Within HSE06-D3(BJ), the band of the bend of OH bonded to Si (mixed with the motion of the slab's own bonds; Si-O stretch of OH bonded to Si; 2 modes per cell) at the reacting site before the step O-HfCl3* + H2O2 → O-HfCl2(OOH)* + HCl (earlier: HfCl4 binds at O-H and loses Cl as HCl) on α-cristobalite SiO2(101) slab bearing 4.9 single silanols (≡Si-OH) per square nanometer of surface (A_cell = 1.6 nm²) (remark: not checked against measurements; less sure, as it couples to atoms that were held) is found to have an infrared intensity (per cell, field normal to the surface) of 150 km/mol.